First-principles data

formula; symmetry; theory; remark; result
alpha-Tl; -; RPBE + Boltzmann transport with electron-phonon scattering; the phonons aren't converged; "ρph along the a axis at 295 K 31.6 μΩ cm; phonon-limited electrical resistivity along c at 295 K 20.7 μΩ cm; phonon-limited ρ (295 K, from direction-averaged σ) 26.9 μΩ cm; phonon-limited electron mean free path at 295 K, calculated as ρλ divided by the phonon-limited resistivity 4.68 nm"
D022 HfGa3; I4/mmm; PBEsol + Boltzmann transport with electron-phonon scattering; the same calculation in r2SCAN missed its lab check; "ρph along the a axis at 295 K 10.8 μΩ cm; phonon-limited electrical resistivity along c at 295 K 12.0 μΩ cm; phonon-limited ρ (295 K, from direction-averaged σ) 11.2 μΩ cm; phonon-limited electron mean free path at 295 K, calculated as ρλ divided by the phonon-limited resistivity 13.3 nm"
ZrSi2-type HfSi2; -; r²SCAN + SOC + Boltzmann transport; the same calculation in r2SCAN missed its lab check; "ρph along the a axis at 295 K 15.4 μΩ cm; electrical resistivity due to phonon scattering at 295 K, current along b 39.8 μΩ cm; phonon-limited electrical resistivity along c at 295 K 12.5 μΩ cm; direction-averaged phonon-limited resistivity at 295 K 17.6 μΩ cm"
L12 MgAg3; Pm-3m; RPBE + Boltzmann transport; the same calculation in r2SCAN missed its lab check; "intrinsic (phonon-limited) resistivity ρ at 295 K 3.27 μΩ cm; intrinsic (phonon-limited) resistivity ρ at 373 K 4.18 μΩ cm; intrinsic (phonon-limited) resistivity ρ at 673 K 7.63 μΩ cm"
211 MAX phase V2AlC; -; r²SCAN + Boltzmann transport with electron-phonon scattering; this method missed its lab check; "ρph along the a axis at 295 K 13.9 μΩ cm; phonon-limited electrical resistivity along c at 295 K 60.8 μΩ cm; phonon-limited ρ (295 K, from direction-averaged σ) 18.7 μΩ cm; phonon-limited electron mean free path at 295 K, calculated as ρλ divided by the phonon-limited resistivity 5.94 nm"
B1 Lu1 Ni4; P6/mmm; r²SCAN + Boltzmann transport; this method missed its lab check; "ρph along the a axis at 295 K 26.2 μΩ cm; phonon-limited electrical resistivity along c at 295 K 10.1 μΩ cm; direction-averaged phonon-limited resistivity at 295 K 17.1 μΩ cm"
hexagonal MoP; -; r²SCAN + Boltzmann transport; this method missed its lab check; "ρph along the a axis at 295 K 12.2 μΩ cm; phonon-limited electrical resistivity along c at 295 K 8.99 μΩ cm; direction-averaged phonon-limited resistivity at 295 K 10.9 μΩ cm"